| Crystal | System | Functional | Remark | Result | experiment |
|---|---|---|---|---|---|
| Al(110) on top of LaScO3(100) | - | r²SCAN+rVV10 | - | shortest nearest-neighbour distance across the interface 1.78 Å; interface dipole 1.14 eV | - |
| Sr3SiO(010) on top of tetragonal HfO2(001) | - | r²SCAN+rVV10 | - | work of separation 1.34 J/m^2; shortest nearest-neighbour distance across the interface 1.99 Å; interface dipole -1.25 eV | - |
| FeCo(110) on top of Sb2Se3(100) | - | r²SCAN+rVV10 | - | shortest nearest-neighbour distance across the interface 2.36 Å; interface dipole 0.24 eV | - |
| Rh2Si on Si(001), with segregated Er | - | r2SCAN | - | interfacial energy per unit area (γ_int) -0.06 J/m^2 | - |
| TiSi(110)/K3Bi(10-11) stack | - | r²SCAN+rVV10 with HSE06 band edges | this method failed a lab check: a barrier's change between two metals on one substrate | barrier height Φ_Bn -0.39 eV | - |
| TmIn3(111)/InGaN2(010) [wurtzite (10-10)] stack | - | r²SCAN+rVV10 with HSE06 band edges | this method failed a lab check: a barrier's change between two metals on one substrate; 4f levels left out | barrier height Φ_Bn 0.01 eV; barrier height Φ_Bp 1.59 eV | - |
| Tl dissolved in Ir at 500 K | - | r2SCAN | - | free energy of grain boundary segregation -1.136 eV; segregation energy at the most favourable site -1.676 eV; volume misfit of the solute atom 6.525 Å³ | - |
| GeSb2Te4(0001)/BaSiO3(001) | - | r²SCAN+rVV10 with HSE06 band edges | - | VBO (GeSb2Te4 relative to BaSiO3) 2.22 eV | - |
| Ni5Ga3/SiGe(110) Schottky junction | - | r2SCAN | - | interfacial energy per unit area (γ_int) 0.53 J/m^2 | - |
| La3Se4/In2AsP(001) Schottky junction | - | r²SCAN with HSE06 band edges | this method failed its lab check | barrier height Φ_Bn -0.25 eV; barrier height Φ_Bp 1.00 eV | - |
| Tl(0001) on a layered boron nitride-structured BN(0001) substrate | - | r²SCAN+rVV10 with HSE06 band edges | - | barrier height Φ_Bn 2.24 eV | - |
| CaZrO3/PbZrO3 heterojunction, pseudomorphic on CaZrO3(001) | - | a dielectric-dependent hybrid + spin-orbit coupling | - | VBO (CaZrO3 relative to PbZrO3) -1.265 eV; calculated E_g(CaZrO3) 6.155 eV; calculated E_g(PbZrO3) 3.286 eV | - |
| La2SiO5(010) on top of bcc W(100) | - | r²SCAN+rVV10 | this method missed its lab check | total (electronic + ionic) dielectric constant of the film's bulk phase along the interface normal 14.5; optical dielectric constant of the film's bulk crystal along the film normal 3.65 | - |
| Mo3V on a-Al2O3 | - | r²SCAN with HSE06 band edges | a learned potential made the glass; doubtful | barrier height Φ_Bp 4.352 eV | - |
| W substituting for Ni at the NiSi(001)/Si(001) interface | sheet concentration of 0.56×10¹⁴ atoms/cm² | r2SCAN | the contact is strongly strained; an idealized interface; this method failed its lab check | interfacial segregation energy relative to bulk NiSi -1.42 eV | - |
| InGaAs2 channel with an a-Hf0.8Al0.2O1.16N0.5 dielectric | - | r²SCAN with hybrid band edges | a learned potential made the glass; this method failed its lab check | conduction band discontinuity (barrier for electrons) 2.188 eV; valence band discontinuity (barrier for holes) 1.612 eV | - |
| Sc2C(0001) on top of AgGaSe2(101) | - | r²SCAN+rVV10 | - | shortest nearest-neighbour distance across the interface 2.66 Å; interface dipole -0.43 eV | - |
| Ni on 4H-SiC(0001) | - | r²SCAN with HSE06 band edges | this method failed its lab check | barrier height Φ_Bn 1.66 eV; barrier height Φ_Bp 1.47 eV | Ni on SiC (4H): Schottky barrier for electrons 1.59 eV, Schottky barrier for holes 1.31 eV (1.2e+16 carriers per cm³, 300 K, p-type, I-V) |
| largely disordered Be3Al on a-HfSiO4, with 2 O/nm² at the interface | - | r²SCAN with HSE06 band edges | a learned potential made the glass; doubtful | barrier height Φ_Bp 4.821 eV | - |
| MgGeP2(110) on top of CaF2(111) | - | r²SCAN+rVV10 | - | work of separation 0.46 J/m^2; shortest nearest-neighbour distance across the interface 1.92 Å; interface dipole 0.94 eV | - |
| Pt3Mn on amorphous SiO2 | - | r²SCAN with HSE06 band edges | a learned potential made the glass; doubtful | barrier height Φ_Bp 4.269 eV | - |
| InSe(0001) [P63/mmc]/Ba2PbO4(112) | - | r²SCAN+rVV10 with HSE06 band edges | - | VBO (InSe relative to Ba2PbO4) 0.64 eV; CBO (InSe relative to Ba2PbO4) -0.65 eV | - |
| ZrSi2/Ga2AsP(110) Schottky junction | - | r2SCAN | - | interfacial energy per unit area (γ_int) 0.64 J/m^2 | - |
| LuMg(110) on top of Li3P(0001) | - | r²SCAN+rVV10 | - | shortest nearest-neighbour distance across the interface 2.75 Å; interface dipole 2.07 eV | - |